Computed values

Task: estimate the r2SCAN molecular dynamics result for a recoiling Si atom in Si₃N₄ (β-Si₃N₄ crystal structure, CN = 4 (N), 182-atom box at 0 K, [-0.23 -0.31 0.54 1] recoil, 41° from a direct hit on a bonded neighbour, N atom 3.8 Å downrange at a lateral offset of 0.8 Å, single run with E_PKA = 56.3 eV).
Answer: instantaneous KE of the primary recoil (t = 36.22 fs) 1.71 eV, instantaneous KE of the primary recoil (t = 56.3 fs) 0.70 eV, instantaneous KE of the primary recoil (t = 83.27 fs) 1.04 eV, instantaneous KE of the primary recoil (t = 124.15 fs) 0.51 eV, instantaneous KE of the primary recoil (t = 184.66 fs) 1.01 eV and instantaneous KE of the primary recoil (t = 277.88 fs) 0.15 eV

Task: estimate the rev-vdW-DF2 result for the band of the bend of OH bonded to three Al (the lower in wavenumber of 2 such; one mode per cell) on amorphous Al2O3 with 7.2 OH per nm² (1.1 nm² cell) (remark: such values missed their lab check in r2SCAN+rVV10; one small patch, and a learned potential made the glass).
Answer: harm. freq. 1112 cm^-1

Q: What does transition-state theory on rev-vdW-DF2//r2SCAN+rVV10 give for the reaction Si (adatom) + In (top layer) → Si (top layer) + In (adatom) (an adatom's exchange into the top layer) on InN(101̄0) surface without adsorbates (slab model with a 1.61 nm² lateral cell) (remark: not checked against measurements; a carrier lies partly on the slab's underside; its electronic state is in doubt)?
A: The log k (base 10, s⁻¹) relative to an intermediate as the starting state, T = 400 °C is 5.7, the log k (base 10, s⁻¹) relative to an intermediate as the starting state, T = 550 °C is 6.9 and the log k (base 10, s⁻¹) relative to an intermediate as the starting state, T = 700 °C is 7.7.

Q: What does r²SCAN give for Al on As's site in zinc-blende AlAs [F-43m] (in its lowest form at each charge) (remark: not checked against measurements)?
A: The relaxation volume (charge state +1, electron reservoir at the VBM) is 10.8 Å3, the relaxation volume for q = +1, E_F at the CBM is 7.6 Å3, the formation energy shift per percent of tensile biaxial (001) strain, q = +1, at E_F = E_V is -54 meV/% and the formation energy strain slope, uniaxial tension ∥ [110], q = +1, E_F − E_VBM = 0 is -26 meV/%.